Calculated properties

Calculations on AlH(CH3)2Cl* + NiCl* -> AlH(CH3)Cl* + Ni(CH3)Cl* on Al/Ni-terminated NiAl (110) with optB88-vdW//rev-vdW-DF2 (remark: this method puts whole depositions too far uphill) yield a reaction energy (each species adsorbed separately) of -0.69 eV.
With r2SCAN+rVV10, we obtain for the reaction Ru(chd)(CO)3 → C9H7O3Ru* + H* (by C-H scission; Ru(chd)(CO)3 = tricarbonyl(1,3-cyclohexadiene)ruthenium) at a full inhibitor layer of trimethoxy(propyl)silane (bound by Si(nPr)(OMe)3 → SiC6H15O3* + ½ H2; 1.9 per nm²) on bare Ru(0001) (1.57 nm² cell) (remark: not checked against measurements; no path to this product was searched; the inhibitors move aside, over an unknown barrier) a reaction energy (from the separated reactants to the adsorbed products) of -1.60 eV.
With RPBE//rev-vdW-DF2, we obtain for the reaction of adsorbed RhF6 with adsorbed SiCl3 to form adsorbed RhF5 and SiCl3F on silicon-terminated RhSi(011) (MnP-type structure with b < a < c) (remark: this method puts whole depositions too far uphill) a reaction energy (each species adsorbed separately) of -1.66 eV.
Calculations on the reaction CpH* → (Cp)* + H* on Ni-terminated δ-Ni2Si(100) (axes b < a < c) with rev-vdW-DF2 (remark: not checked against measurements) yield a reaction energy (each species adsorbed separately) of 0.37 eV.
With optB88-vdW//rev-vdW-DF2, we obtain for cleavage of hydrogen from surface-bound CH3NH2, with CH3NH and H both staying adsorbed, on θ-CuAl2(001) terminated by aluminum (remark: not checked against measurements) a reaction energy (each species adsorbed separately) of -0.36 eV.
Calculations on the reaction C4H9S* → C4H8 + SH* at a full inhibitor layer of butanethiol (bound by BuSH → C4H9S* + ½ H2; 6.1 per nm²) on clean copper (111) surface (cell footprint 1.48 nm²) with optB88-vdW//r2SCAN+rVV10 (remark: r2SCAN+rVV10 missed its lab check on layers' densities and losses) yield a reaction energy (to the separated products) of 1.48 eV.
Calculations on the reaction GeH3* → GeH* + H2(g) (elimination from an adsorbed fragment; the group's H leaves with one of its own H atoms) at the two atoms of one dimer (Ge-GeH3 and Ge-H) on H-terminated Ge(001)-(2×1) except at the reaction site (cell cross-section 2.56 nm² parallel to the surface) with HSE06-D3(BJ)//r2SCAN+rVV10 (remark: not checked against measurements; the surface rearranged as it relaxed) yield a reaction energy (to the separated products) of 1.31 eV, a reaction energy (to the adsorbed products, before desorption) of 1.29 eV and a desorption energy of the gaseous product of 0.02 eV.
With r2SCAN+rVV10//rev-vdW-DF2, we obtain for the reaction W((CH3)3CN)2* → W((CH3)3CN)* + (CH3)3CN* on Si-terminated tetragonal WSi2(112) (remark: this method puts whole depositions too far uphill) a reaction energy (each species adsorbed separately) of 0.03 eV.
With RPBE//rev-vdW-DF2, we obtain for the *Al(CH3CH(CH2)CH3)3 + *TiF4 → *Al(CH3CH(CH2)CH3)3F + *TiF3 step over the Al-terminated γ-TiAl (110) facet (remark: this method puts whole depositions too far uphill; may include the slab's own magnetism) a reaction energy (each species adsorbed separately) of -0.01 eV.
Calculations on the reaction PhCOOH → C7H5O2* + H* (by O-H scission; PhCOOH = benzoic acid) on clean molybdenum (110) surface (cell footprint 1.12 nm²) with r2SCAN+rVV10 (remark: not checked against measurements) yield a reaction energy (from the separated reactants to the adsorbed products) of -5.19 eV.
Calculations on the reaction PF2* → PF* + F* on Si-terminated tetragonal MoSi2(112) with rev-vdW-DF2 (remark: not checked against measurements) yield a reaction energy (each species adsorbed separately) of -1.44 eV.
Calculations on HI_ads + O_ads -> OH_ads + I_ads on NiSi2(111) (Si-terminated) with RPBE//rev-vdW-DF2 (remark: not checked against measurements) yield a reaction energy (each species adsorbed separately) of -2.07 eV.
Calculations on the reaction SiBr* → Br* + Si* on Si-terminated C49-TiSi2(021) (axes a < c < b) with optB88-vdW//rev-vdW-DF2 (remark: not checked against measurements) yield a reaction energy (each species adsorbed separately) of -0.28 eV.
With RPBE//rev-vdW-DF2, we obtain for the reaction SiH2OH* → SiHOH* + H* on Ru/Si-terminated CsCl-type RuSi(110) (remark: not checked against measurements) a reaction energy (each species adsorbed separately) of 0.27 eV.
Calculations on the reaction Si-O + HCl → Si-Cl + H-O of one molecule with one Si-O bond in amorphous SiO2 (OH/Si = 1/6, modeled as Si36O75H6) (one typical bond, r = 1.6 Å, θ(Si–O–Si) = 150°, nearest neighbors of attacked Si: 4 O, of leaving O: 2 Si) with PBE0-D3(BJ) on r2SCAN+rVV10 geometries (remark: the same calculation in r2SCAN+rVV10 missed its lab check on reaction energies; the glass is a bond-switching model) yield a reaction energy (from the free gas and the empty glass, negative if favourable) of 0.54 eV.
Calculations on the etch step (*O)3Si(CH3) + H2O(g) → (*O)3Si(OH) + CH4(g) (H2O replacing CH3) on a-SiO2 with 4.1 Si-CH3 groups/nm² (Si site with initial Si-O bond lengths of 1.62, 1.64 and 1.67 Å and Si-C of 1.85 Å, cleavage of the 1.85 Å bond, 1.45 nm² surface cell) with r2SCAN+rVV10 (remark: not checked against measurements; may include the release of crowding strain; one patch of a glass that a learned potential made; one site of one small amorphous model) yield a reaction energy (from the separated reactants to the separated products) of -1.24 eV, a reaction energy (from the separated reactants to the adsorbed products, before desorption) of -1.44 eV and a desorption energy of the gaseous product of 0.20 eV.
With ωB97M-V//r2SCAN+rVV10, we obtain for the reaction O-H* + Mo(NtBu)2(NMe2)2 → O-Mo(NtBu)2(NMe2)* + HNMe2 (Mo(NtBu)2(NMe2)2 = bis(tert-butylimido)bis(dimethylamido)molybdenum) at a full inhibitor layer of bis(dimethylamino)dimethylsilane (bound by SiMe2(NMe2)2 + H* → SiC4H12N* + C2H7N; 1.8 per nm²), less one molecule per cell, on amorphous Al2O3 with 7.2 OH per nm² (1.11 nm² cell) (remark: not checked against measurements; one patch of a glass that a learned potential made; the slab has a lower form) a reaction energy (from the separated reactants to the adsorbed products) of -1.89 eV and a reaction energy (from the separated reactants to the separated products) of -1.60 eV.
Calculations on the reaction Ru(C6H6)(chd) → Ru(chd)* + C6H6* (Ru(C6H6)(chd) = (benzene)(1,3-cyclohexadiene)ruthenium) at a full inhibitor layer of bis(dimethylamino)dimethylsilane (bound by SiMe2(NMe2)2 → SiC4H12N* + C2H6N*; 1.1 per nm²) on clean (100)-oriented TiN surface (cell footprint 1.78 nm²) with optB88-vdW//r2SCAN+rVV10 (remark: not checked against measurements; its electronic state is in doubt) yield a reaction energy (from the separated reactants to the adsorbed products) of -0.45 eV.
Calculations on the reaction Mo((CH3)3CN)2(NH2)* → Mo((CH3)3CN)2(NH)* + H* on Mo/N-terminated β-Mo2N(001) with optB88-vdW//rev-vdW-DF2 (remark: this method puts whole depositions too far uphill; the program warned about an electronic state) yield a reaction energy (each species adsorbed separately) of -0.01 eV.
With ωB97M-V//r2SCAN+rVV10, we obtain for the reaction CH3* + H* → CH2* + H2(g) (elimination from an adsorbed fragment; the group's H leaves with the other site's H, and its C atom bonds to that site) at an atom of a step's edge and a top atom bonded to it (Si-CH3 and C-H) on otherwise H-terminated 4H-SiC(000-1) with bilayer steps (cell cross-section 2.62 nm² parallel to the surface) (remark: not checked against measurements) a reaction energy (to the separated products) of 3.38 eV, a reaction energy (to the adsorbed products, before desorption) of 3.30 eV and a desorption energy of the gaseous product of 0.08 eV.
With optB88-vdW//rev-vdW-DF2, we obtain for the decomposition step of surface-bound cyclic C(CH2CH3)CH2CH2CH2CH2 to cyclic C(CH2CH3)CH2CH2CH2CH plus adsorbed H on Al/Co-terminated CoAl(110) (remark: not checked against measurements) a reaction energy (each species adsorbed separately) of -0.82 eV.
With r2SCAN+rVV10//rev-vdW-DF2, we obtain for the reaction cyclo[CH2CH2CHCHCH]* → CpH* + H* on Si-terminated PtSi(011) (axes b < a < c) (remark: not checked against measurements) a reaction energy (each species adsorbed separately) of -0.50 eV.
With RPBE//r2SCAN+rVV10, we obtain for the etch step *NbF2 + *F → NbF3(g) (the Nb is an adatom, and takes F from the terrace) on Nb(110) at a terrace loading of 7.3 F/nm² (simulation cell with a 1.23 nm² cross-section parallel to the surface) (remark: not checked against measurements) a reaction energy (to the adsorbed products, before desorption) of 0.61 eV.
Calculations on the reaction Si-O + HF → Si-F + H-O of one molecule with one Si-O bond in low-k organosilicate glass (SiCOH) with a 1:3 CH3:Si ratio (Si30C10O55H30 supercell) (one typical bond, r = 1.61 Å, θ(Si–O–Si) = 132°, nearest neighbors of attacked Si: 4 O, of leaving O: 2 Si) with r2SCAN+rVV10 (remark: this method missed its lab check on reaction energies; the glass is a bond-switching model) yield a reaction energy (from the free gas and the empty glass, negative if favourable) of 0.13 eV.
With rev-vdW-DF2, we obtain for the surface reaction RhH* + H* = Rh* + H2* on the (111) facet of Rh (remark: this method puts whole depositions too far uphill) a reaction energy (each species adsorbed separately) of 0.61 eV.
With rev-vdW-DF2, we obtain for the reaction Rh(acac)(CO)* → Rh(acac)* + CO* on Al/Rh-terminated RhAl(110) (acac: acetylacetonate) (remark: this method puts whole depositions too far uphill) a reaction energy (each species adsorbed separately) of 0.19 eV.
With optB88-vdW//r2SCAN+rVV10, we obtain for the reaction Hf(NMe2)4 → HfC8H24N4(H)* (in which the surface's O-H bond parts, with what it took from the surface in brackets; Hf(NMe2)4 = tetrakis(dimethylamido)hafnium) at a full inhibitor layer of bis(dimethylamino)dimethylsilane (bound by SiMe2(NMe2)2 + H* → SiC4H12N* + C2H7N; 1.7 per nm²) on amorphous HfO2 with 6.7×10¹⁴ OH/cm² (cell footprint 1.19 nm²) (remark: not checked against measurements; a product has no bond to the surface, and might desorb; one patch of a glass that a learned potential made) a reaction energy (from the separated reactants to the adsorbed products) of -0.60 eV.
Calculations on the etch step *ReCl3 + *Cl → ReCl4(g) (the Re is an adatom, and takes Cl from the terrace) on Re(0001) at a terrace loading of 3.8 Cl/nm² (simulation cell with a 1.05 nm² cross-section parallel to the surface) with r2SCAN+rVV10 (remark: not checked against measurements; the path was followed in a higher electronic state) yield a reaction energy (to the adsorbed products, before desorption) of 0.43 eV.
With rev-vdW-DF2, we obtain for the elementary step CoH* + H* → Co* + H2* on CoSi2(111) with Si termination (remark: this method puts whole depositions too far uphill) a reaction energy (each species adsorbed separately) of 0.52 eV.
With RPBE//rev-vdW-DF2, we obtain for CO2(a) → CO(a) + O(a) on the Ir(111) facet (remark: not checked against measurements) a reaction energy (each species adsorbed separately) of -0.36 eV.
With r2SCAN+rVV10, we obtain for the reaction Mg-O + H2O → Mg-OH + H-O of one molecule with one Mg-O bond in non-crystalline MgSiO3 (lowest value found among bonds of this type) (remark: this method missed its lab check on reaction energies; a learned potential made the glass; the search is unsure in glasses with a metal; the attacked bond doesn't fully break) a reaction energy (from the free gas and the empty glass, negative if favourable) of -1.14 eV.
Calculations on the reaction N-H* + Hf(NMe2)4 → N-Hf(NMe2)3* + HNMe2 (Hf(NMe2)4 = tetrakis(dimethylamido)hafnium) on AlN(0001), with NH2 on three in four of the top Al atoms and NH3 on the rest (1.00 nm² cell) with HSE06-D3(BJ)//r2SCAN+rVV10 (remark: not checked against measurements; includes a surface proton's move; the polar slab has an unscreened field) yield a reaction energy (from the separated reactants to the separated products) of -1.40 eV.